At the rev-vdW-DF2 level, the reaction Rh(hfac)(CO)2* → Rh(hfac)(CO)* + CO* on Rh(211) precovered with 1.1 hfac per nm² (1.78 nm² cell, hfac: hexafluoroacetylacetonate) shows a Rh-C distance in the transition state (breaking bond) of 2.54 Å, a magnitude of the transition state's imaginary frequency (rigid slab) of 95 cm-1, a net Bader charge on the adsorbate in the transition state of -1.03 e and a zero-point correction to the forward barrier of -0.02 eV.